| compound | symmetry | system | theory | remark | result |
|---|---|---|---|---|---|
| zinc-blende gallium phosphide | F-43m | W at the Ga position (W<sub>Ga</sub>), [defect] = 1×10²⁰ cm⁻³, q = -1, ignoring scattering from mobile carriers | PBEsol (partly with r²SCAN force constants) + T-matrix and Boltzmann transport | the same calculation in r2SCAN missed its lab check on dopants that give free carriers; the defect's scattering is probably a little low; from a small supercell, whose images affect the defect strongly | lattice thermal conductivity κ<sub>L</sub> at 300 K including only the force-constant perturbation of the defect 65.4 W m-1 K-1 |
| cyclic C(CH<sub>2</sub>CH<sub>3</sub>)CH<sub>2</sub>CH<sub>2</sub>CHCHCH adsorbed on the Ru(0001) surface | - | - | detailed balance with unit sticking on r²SCAN+rVV10//rev-vdW-DF2 | the same calculation in rev-vdW-DF2 missed its lab check on binding energies | log10 of the desorption rate constant in s⁻¹ at 200 °C -13.5; log10 of the desorption rate constant in s⁻¹ at 300 °C -7.9; log10 of the desorption rate constant in s⁻¹ at 400 °C -4.0 |
| non-crystalline InGaZnO<sub>4</sub> formed by cooling at 270 kelvin per picosecond | - | In atom (bonded to 4 O; to 5 O without the defect; 2.70 Å from the defect) at an O vacancy holding one H (charge +1; as H on metal; the missing O was bonded to 1 In, 1 Ga and 2 Zn; nearest metals Ga at 1.9 Å, Zn at 2.4 Å, Zn at 2.5 Å, In at 2.8 Å and Ga at 3.3 Å) | r2SCAN | not checked against measurements; a learned potential made the glass; without the cell's charged background, about 0.2 eV higher per unit of positive charge; with the core hole its sign may differ | In 1s XPS binding energy shift (initial-state approximation) referenced to the mean of all In sites in the defect-free film 0.52 eV; initial-state ΔBE(In 1s) vs. the same atom without the defect 0.51 eV |
| In<sub>2</sub>O<sub>3</sub> in the amorphous state | - | In atom (bonded to 5 O; 3.79 Å from the defect) at interstitial H (charge -1; as H on metal; nearest metals In at 1.9 Å, In at 2.0 Å, In at 2.8 Å, In at 2.8 Å and In at 3.3 Å) | LAK on r²SCAN geometries | such values missed their lab check, which had only other elements; a learned potential made the glass; usually not the lowest form at this charge | indium-115 quadrupolar coupling C_Q 159 MHz |
| a (001) superlattice of rock-salt MgO and CaO | - | 3 and 1 cation planes in turn, stress-free, space group P4/mmm, pseudocubic axes a ≤ b | r²SCAN+rVV10 | not checked against measurements | lattice parameter a 4.401 angstrom; b 4.401 angstrom; length of lattice vector c 4.334 angstrom; volume per formula unit 20.99 Å³ |
| one Ne atom on free-standing pristine monolayer 1T-HfS2 | - | - | r²SCAN+rVV10 | r2SCAN+rVV10 missed its lab check on the few such cases measured | physical adsorption energy (negative = energetically favorable) -0.051 eV |
| Nb-doped ZnO (P63mc, 2.78% of Zn sites substituted, 1.2×10²¹ cm⁻³) | - | periodic array of neutral dopants, at the undoped r2SCAN lattice, site symmetry m, no spin-orbit coupling | r2SCAN | not checked against measurements; another form is close in energy, and other methods may prefer it; dopant states pin the Fermi level, so the carrier count is an estimate | mean energy of the second-lowest majority-spin Nb d level in the conduction band (above the valence band edge) 4.42 eV; bottom of the second-lowest majority-spin Nb d level in the conduction band (above the valence band edge) 4.11 eV; top of the second-lowest majority-spin Nb d level in the conduction band (above the valence band edge) 4.77 eV; filling of the second-lowest majority-spin Nb d level in the conduction band 0.0 %; share on Nb of the second-lowest majority-spin Nb d level in the conduction band 48 % |
| silicon-I | - | Ge–N complex (Ge<sub>Si</sub>–N<sub>i</sub>), charge 0, spin 1/2, about Cs symmetry, nucleus: Si with 1 N at 1.77 Å and 4 Si at 2.33 to 2.66 Å, 2.66 Å from the atom with the most spin | HSE06 | - | net unpaired spin inside the atomic Voronoi polyhedron 0.026 electrons; l = 0 projected spin population in the atom's PAW sphere 0.002 electrons; net p-electron spin within the atom's projector augmented-wave sphere -0.003 electrons; d-orbital spin population in the atom's PAW sphere 0.007 electrons |
| Si<sub>0.5</sub>Ge<sub>0.5</sub>(100)(2×1)-H with all dimer atoms singly H-terminated | - | reaction Si-H* + Ti(OiPr)4 → Si-Ti(OiPr)3* + iPrOH (ligand exchange on a hydrogen-ended surface), 1.22 nm² surface cell | rev-vdW-DF2//r²SCAN+rVV10 | not checked against measurements; crowded by its periodic images; one random arrangement of the alloy | forward reaction barrier from the adsorbed state 1.13 eV; apparent barrier referenced to separated reactants 0.37 eV; backward barrier from the adsorbed products 0.37 eV |
| a free-standing (110) film of 6 cation layers cut from tetragonal (P42/nmc) HfO2 | - | indexed on a 3.6 × 3.6 × 5.2 Å cell, with 2 H2O taken up on each face per 26 Å² cell | r²SCAN+rVV10 | not checked against measurements; it may have no barrier to the lower form; only metastable | average M–OH bond length for surface OH coordinated to 2 cations 2.20 angstrom; ⟨q<sub>Bader</sub>⟩ of μ_2-OH at the surface -0.68 e |
| gaseous SiMe3(NHtBu) | - | name: (tert-butylamino)trimethylsilane | ωB97X-D3(BJ) | - | zero point energy (ZPE) 6.835 eV |
| gas-phase dissociative ionization e⁻ + ZnMe2(NMe3) → ZnMe2⁺ + NMe3 + 2 e⁻ | - | - | PBE0-D3(BJ)//ωB97X-D3(BJ) | not checked against measurements | thermodynamic threshold (T = 0 K) 9.17 eV |
| Y-doped tetragonal HfO<sub>2</sub> (P42/nmc, 6.25% cation substitution, 1.56% of O sites vacant for charge compensation) with dopants sequentially filling adjacent cation planes perpendicular to the b axis of the polar phase | - | no applied stress or strain, modeled with a Hf<sub>30</sub>Y<sub>2</sub>O<sub>63</sub> cell | PBEsol | the tetragonal cell is distorted, and is tetragonal only on average | short lattice constant of the pseudocubic cell 5.074 angstrom; intermediate edge length of the pseudocubic cell 5.080 angstrom; maximum pseudocubic lattice parameter 5.154 angstrom |
| amorphous In-Ga oxide (In:Ga = 3:1) | - | O atom (bonded to 2 In and 2 Ga; 3.09 Å from the defect) at an O vacancy holding one H (charge +1; as H on metal; the missing O was bonded to 3 In and 1 Ga; nearest metals Ga at 1.7 Å, In at 2.2 Å, In at 2.5 Å, Ga at 3.3 Å and In at 3.4 Å) | r2SCAN | such values missed their lab check; a learned potential made the glass; the sign means little, as η is near 1 | ¹⁷O quadrupole coupling constant (C_Q) -2.84 MHz; asymmetry parameter η of the electric field gradient tensor 0.97 |
| adsorbate-free CoSi<sub>2</sub>(111) cut to expose an intact Si-Co-Si sandwich layer | - | O atom (in C4CoO4; bonded to C, and to Si of the surface) of reacted Co2(CO)8 (split into 2 × C4CoO4 (on Co and Si)), coverage = 0.91/nm2 | r²SCAN+rVV10 | other products may be lower | bond distance R(O–C) 1.27 angstrom; distance from adsorbate O to the bonded surface Si atom 1.80 angstrom; height h above the top non-H atom of the adsorbate-free slab 1.6 angstrom |
| gas-phase dissociation Si(NH2)(OMe) → Si(OMe) + NH2 | - | - | CCSD(T)//ωB97X-D3(BJ) | not checked against measurements | bond dissociation energy at 0 K 4.44 eV |
| the sublimation Ga2(C8H15N2)2(Me)4(s) → Ga2(C8H15N2)2(Me)4(g) (C8H15N2 has SMILES CC(C)(C)N=C1CCC[N-]1) | - | molecular crystal, space group P21/c, 4 formula units per primitive cell, hypothetical packing copied from the Al analogue | r²SCAN-D4//rev-vdW-DF2 | the same calculation in rev-vdW-DF2 missed its lab check on differences between like compounds | electronic sublimation energy (no vibrational corrections) 130.1 kJ/mol; latent heat of sublimation at 298 K, estimated by subtracting 2RT from the static energy 125.1 kJ/mol; D4 dispersion contribution to the static sublimation energy 92.3 kJ/mol |
| an N vacancy near the interface of Si3N4 on the polar faces of Al0.25Ga0.75N | - | 4.0 Å into the amorphous Si3N4 from interface 2, the N face, (000-1), of Al0.25Ga0.75N against Si3N4, at a site bonded to 3 Si, Fermi level at the VBM of Al0.25Ga0.75N, against N2 molecules | r2SCAN | one site in one model; not checked against measurements | defect formation energy E<sub>f</sub> for q = +2 -1.32 eV; defect formation energy E<sub>f</sub> for q = +1 -0.36 eV; defect formation energy E<sub>f</sub> for q = 0 2.91 eV |
| cubic indium phosphide | F-43m | Ti at the In position (Ti<sub>In</sub>), [defect] = 1×10²⁰ cm⁻³, q = +1, ignoring scattering from mobile carriers | r²SCAN + T-matrix and Boltzmann transport | this method missed its lab check on dopants that give free carriers; the defect's scattering is probably a little low | lattice thermal conductivity κ<sub>L</sub> at 300 K including only the force-constant perturbation of the defect 34.0 W m-1 K-1 |
| gaseous GaMe(CF3)⁻ | - | anion of: methyl(trifluoromethyl)gallium | ωB97M-V//ωB97X-D3(BJ) | - | spin multiplicity of the ground state 1 |
| gaseous Mo(NH3) | - | name: amminemolybdenum | PBE0-D3(BJ)//ωB97X-D3(BJ) | not checked against measurements; the ion is at best metastable | anion vertical electron detachment energy (VEDE) 0.28 eV |
| nickel monosilicide | Pnma | Cu at the Ni position (Cu<sub>Ni</sub>) | PBEsol on r²SCAN geometries | not checked against measurements | defect formation energy of dissolved Cu, chemical potentials fixed by bulk Cu and bulk Ni 1.35 eV |
| SiMe3Cl adsorbed on bare hexagonal La2O3(0001) | - | coverage 0.83 per nm², reacted: split into SiC3H9 (on O) and Cl (on La), 1 Si-Cl bond opened | HSE06-D3//r²SCAN+rVV10 | not checked against measurements; other products may be lower | energy of reactive adsorption from the gas phase, negative for exothermic adsorption -2.69 eV |
| Hf adatom on free-standing monolayer h-BN | - | - | r²SCAN+rVV10 | the conduction band edge is a weakly bound state; such values missed their lab check | (+1/+2) charge transition level below the CBM 6.79 eV; (0/+1) charge transition level below the CBM 3.50 eV; (-1/0) charge transition level below the CBM 0.50 eV |
| sixth intermediate in the aqueous cleavage of the Si-N bond of Si(NH2)3-NHSiH3 (a cluster model of silicon nitride) by acid hydrolysis with H3O⁺ | - | 3 further explicit waters, etchant at 1 mol/L, associative path; at this point: adduct | ωB97M-V/SMD//B3LYP-D4 | - | Wiberg bond index of the Si–N bond to the leaving group 0.40; net atomic charge of the silicon centre from intrinsic atomic orbitals 1.73 e; IAO partial charge of the leaving nitrogen atom -0.92 e |
| W(NtBu)2(NMe2)2 adsorbed on β-Si3N4(0001) with 6.0 OH and 6.0 NH per nm² | - | molecular adsorption, coverage 0.67 nm⁻² | RPBE-D3//r²SCAN+rVV10 | not checked against measurements; the surface is metastable, as it has a lower form | adsorbate binding energy E<sub>b</sub> (more negative = stronger binding) -0.99 eV |
| reaction Ni(tmeda)Cl* → NiCl* + tmeda* on Si-terminated NiSi2(111) | - | tmeda: tetramethylethylenediamine | RPBE//rev-vdW-DF2 | this method puts whole depositions too far uphill | ΔE of reaction with adsorbates at infinite separation -0.04 eV |
| gaseous Zn(iPr)⁺ | - | singlet, cation of: isopropylzinc | ωB97X-D3(BJ) | - | net atomic charge of zinc in the Hirshfeld scheme 0.72 e; q<sub>Hirshfeld</sub>(iPr) 0.28 e |
| bare Ir(111) | - | surface Ir atom (bonded to 9 Ir, and to N of the adsorbate; 0.1 Å above the adsorbate-free surface's top heavy atom; one of 2 alike) beside intact adsorbed NH2, coverage 0.98 per nm² | r²SCAN+rVV10 | - | smallest bonded Ir–Ir distance 2.69 angstrom; maximum Ir–Ir bond length 2.78 angstrom; interatomic distance of the Ir-N bond (substrate to adsorbate) 2.08 angstrom |
| cation-deficient wurtzite AlN with 2.08% of cation sites vacant to compensate Hf on 6.25% of cation sites | - | (0001)-oriented film at 0% biaxial strain, single Al<sub>44</sub>Hf<sub>3</sub>N<sub>48</sub> special quasirandom structure | r²SCAN+rVV10 | - | mean q<sub>B</sub>(Al) 2.50 e; mean q<sub>B</sub>(Hf) 2.34 e; mean q<sub>B</sub>(N) -2.44 e |
| (0001)-oriented α-Al<sub>2</sub>O<sub>3</sub> with its surface hydroxylated to 15.3 bridging OH per nm² | - | Hf atom (in C9H24HfN3; bonded to 3 N, and to 3 O of the surface) of the adsorbed product of the step O-H* + Hf(NEtMe)4 → O-Hf(NEtMe)3* + HNEtMe, coverage = 0.73/nm2 | r²SCAN ΔSCF on r²SCAN+rVV10 geometries | its lab check passed, but had no case like this; its calibration, in a metal, may not carry over; the product may have lower forms; less sure for a transition metal in a compound | Hf 4f7/2 BE (vs. E<sub>vac</sub> of the adsorbate-free surface, one-point calibration to experiment) 19.16 eV |
| clean AlN(10-10) | - | N atom (bonded to 2 C and Si, and to Al of the surface; one of 2 alike) of intact adsorbed SiMe2(NMe2)2, coverage = 1.08/nm2 | PBEsol ΔSCF on r²SCAN+rVV10 geometries | not checked against measurements; at best metastable, as a reacted form is lower | N 1s BE shift referenced to N attached to 2 C and one Si in BDMADMS vapor 1.69 eV |